Simulation summary

rock salt Ga0.75Sc0.25N with Gd on 8.33% of the cation sites, stress-free, one quasi-random Ga32Sc12Gd4N48 cell by HSE06 on r²SCAN+rVV10 geometries (remark: this method missed its lab check; 4f levels left out) → calculated band gap (counting any defect levels) 2.63 eV
non-polar orthorhombic (Pbcn) HfO2 with Si on 3.12% of the cation sites and uncompensated vacancies on 3.12% of the O sites, stress-free, one quasi-random Hf31SiO62 cell by r²SCAN+rVV10 → crystal volume per cation-sublattice site 36.03 Å^3
substrate-free film with 6 layers of cations cut parallel to (100) from a theta-phase Al2O3 crystal (C2/m), indexed on a 11.8 × 2.9 × 5.6 Å cell, bare by r²SCAN+rVV10 (remark: not checked against measurements; the k-mesh can miss a band edge) → electron affinity from the bulk CBM, averaged over both surfaces 1.47 eV
dissociative electron attachment to gas-phase MoF2 yielding F⁻ and MoF by B2GP-PLYP-D3(BJ)//ωB97X-D3(BJ) (remark: not checked against measurements) → thermochemical threshold at 0 K 1.92 eV
silicon (100) surface in the 2×1 reconstruction with one hydrogen atom bonded to each dimer atom, Al atom (in C4H10Al; bonded to 2 C, and to Si of the surface) of the adsorbed product of the step Si-H* + AlEt3 → Si-AlEt2* + C2H6, coverage 0.85 per nm² by r²SCAN ΔSCF on r²SCAN+rVV10 geometries (remark: not checked against measurements; the product may have lower forms) → shift in Al 2p3/2 binding energy from that of Al bonded to 3 C in triethylaluminium vapour -1.05 eV, initial-state part of the Al 2p3/2 shift (relative to Al bonded to 3 C in gaseous AlEt3) 1.02 eV, final-state (screening) part of the Al 2p3/2 shift (relative to Al bonded to 3 C in gaseous AlEt3) -2.07 eV
anatase TiO2, Cu_Ti center, charge +1, spin 2, about Cs symmetry, nucleus: O with 1 Cu at 2.04 Å and 2 Ti at 2.08 to 2.15 Å, 2.04 Å from the atom with the most spin by PBEsol on HSE06 geometries (remark: a lower, rearranged state exists) → ¹⁷O isotropic hyperfine coupling constant -13.6 MHz, anisotropic part b of the ¹⁷O hyperfine interaction (A∥ = a_iso + 2b) -20.8 MHz, ¹⁷O quadrupolar coupling constant C_Q -7.79 MHz, spin density integrated over the atom's Voronoi cell 0.842 electrons
the gas-phase dissociative ionization e⁻ + AlF3(NHMe2) → AlF2(NHMe2)⁺ + F + 2 e⁻ by ωB97M-V//ωB97X-D3(BJ) (remark: not checked against measurements) → thermochemical threshold at 0 K 13.12 eV
bare Mo(110), C atom (in CH3Al; bonded to 3 H and Al) of reacted AlHMe2 (split into CH3Al (on Mo), H (on Mo) and CH3 (on Mo)), coverage 0.89 per nm² by r²SCAN ΔSCF on r²SCAN+rVV10 geometries (remark: not checked against measurements; other products may be lower) → initial-state part of the C 1s shift (relative to C bonded to 3 H and Al in gaseous AlHMe2, after adding the adsorbate-free surface's work function) 0.43 eV
TiO2 in the rutile structure with Al on 1 of the Ti sites and H on 1 of the interstitial sites in 8 formula units, lowest arrangement found, (110) film clamped to the lattice of MoO2, space group P1 by DD-PBE0 on r²SCAN+rVV10 geometries (remark: not checked against measurements) → calculated band gap 3.82 eV
hexagonal La2O3, Hf_La center, in its lowest form at each charge by DFT-HSE06 (remark: not checked against measurements) → lowest principal value of the defect elastic dipole, q = +1, Fermi energy at the valence-band maximum (expansion positive) -5.5 eV, intermediate principal value of the elastic dipole tensor (positive = expansive) for charge state +1, Fermi level at the VBM -5.3 eV, maximum principal elastic dipole, charge +1, E_F − E_VBM = 0 (positive for expansion) 2.9 eV
C2H2(ads) → CHC(ads) + H(ads) on Al3Sc(111) with mixed Al/Sc termination by optB88-vdW//rev-vdW-DF2 (remark: the same calculation in rev-vdW-DF2 missed its lab check) → forward activation barrier from the adsorbed reactant 1.47 eV, apparent activation energy relative to the gas-phase reactant -0.89 eV
monoclinic HfO2 (P21/c) alloyed with Ti at 9.38% of the metal sites, stress-free, one quasi-random Hf29Ti3O64 cell by DFT-HSE06 → average clamped static dielectric constant 18.9, lowest principal low-frequency permittivity at constant strain, electronic plus ionic 15.2, middle principal static relative permittivity at fixed strain 19.3, ε_max^S (static, largest principal value) 22.0
ZrSi2 [Cmcm], P_Si center, the 4c Si site whose nearest neighbor is Si at 2.60 Å by DFT-r2SCAN (remark: not checked against measurements) → formation energy relative to the most stable P site in the extreme Zr-rich limit, where a native defect has zero formation energy 0.03 eV, formation energy relative to the most stable P site in the extreme Si-rich limit, where a native defect has zero formation energy 0.03 eV, formation energy relative to the most stable P site, at the midpoint of the chemical potential range 0.03 eV
the gas-phase dissociation AlBr3(OMe2) → AlBr2(OMe2) + Br by r²SCAN-D4//ωB97X-D3(BJ) (remark: not checked against measurements) → bond dissociation energy (BDE) at 0 K 4.46 eV
reaction Ru(CH3C(O)CC(CH3)O)(acac)(CO)2* → Ru(acac)(CO)2* + CH3C(O)CC(CH3)O* on Al-terminated RuAl(100), acac: acetylacetonate by harmonic transition-state theory on r²SCAN+rVV10//rev-vdW-DF2 (remark: the same calculation in rev-vdW-DF2 missed its lab check on barriers; a bond is so stretched that an adsorbate may be little more than its pieces; the barrier may be too low, as DFT didn't follow the whole path) → log10 of the rate constant of the forward reaction in s⁻¹ at 200 °C 5.6, log10 of the rate constant of the forward reaction in s⁻¹ at 300 °C 7.0, log10 of the rate constant of the forward reaction in s⁻¹ at 400 °C 7.9
Os [P63/mmc] by r²SCAN+SOC + Boltzmann transport → electron mean free path in the a direction at 295 K, as the ρλ product over the electron-phonon resistivity 7.21 nm, electron mean free path λ along c at 295 K, from the ρλ product and the phonon-limited resistivity 7.20 nm, current-weighted electron mean free path along the a axis at 295 K 7.64 nm, electron mean free path along [001], weighted by contribution to the current, at 295 K 7.43 nm
gas-phase dissociative ionization e⁻ + BMeCl → BCl + CH3⁺ + 2 e⁻ by ωB97M-V//ωB97X-D3(BJ) (remark: not checked against measurements) → thermochemical threshold at 0 K 12.44 eV
oxygen vacancy near the Si2N2O/Si(001) interface, 1.8 Å into the amorphous Si2N2O from interface 2, at a site bonded to 2 Si by DFT-r2SCAN (remark: one site in one model; shallow levels aren't counted; a lower state of another sort isn't counted) → equilibrium trap charge state with E_F at E_v of Si 1 e, equilibrium defect charge for the Fermi level at E_C of Si 0.00 e
CCCHCHCC(ads) → CCCHCCC(ads) + H(ads) on IrAl(110) with mixed Al/Ir termination by harmonic transition-state theory on optB88-vdW//rev-vdW-DF2 (remark: the same calculation in rev-vdW-DF2 missed its lab check on barriers; a much lower path may exist) → log10 of the rate constant of the forward reaction in s⁻¹ at 200 °C -6.5, log10 of the rate constant of the forward reaction in s⁻¹ at 300 °C -2.9, log10 of the rate constant of the forward reaction in s⁻¹ at 400 °C -0.3, log10 of the site-normalized backward rate constant in s⁻¹ at unit coverages, 300 °C 2.5
an isolated pair of neutral Mg and V atoms, lowest electronic state found, head-on collision, by centre-of-mass energy by scalar-relativistic ωB97M-V (remark: not checked against measurements) → apsis of the collision at 1000 eV 0.4208 Å, apsis of the collision at 3000 eV 0.2682 Å
w-AlN:B with B at 4.17% of cation sites, (0001) film at +3% biaxial strain, one quasi-random Al46B2N48 cell by DFT-PBEsol (remark: not checked against measurements) → static dielectric constant in the c-plane, strain-clamped 9.17, static k value along c at fixed strain 10.68
HiPr-amd adsorbed on Ni-terminated δ-Ni2Si(100) (axes b < a < c), HiPr-amd: N,N'-diisopropylacetamidine by RPBE//rev-vdW-DF2 (remark: the same calculation in rev-vdW-DF2 missed its lab check) → energy of adsorption (negative = exothermic) -0.26 eV, formation energy (gas-phase references: CH4, NH3, H2) 7.99 eV
ZrO2 [Pca21], Cd_Zr center by DFT-r2SCAN (remark: this charge state isn't settled) → Bader charge of the Cd atom in charge state +1 1.40 e
insertion reaction GaF3 + SiCl2 → Ga(SiCl2F)F2 in the gas phase by ωB97X-D3(BJ) → Ga–F bond distance (reacting bond, first reactant) 1.73 Å, Mayer bond order in reactant 1 of the Ga–F bond involved in the reaction 1.06, Ga partial charge in the first reactant (Hirshfeld scheme) 0.83 e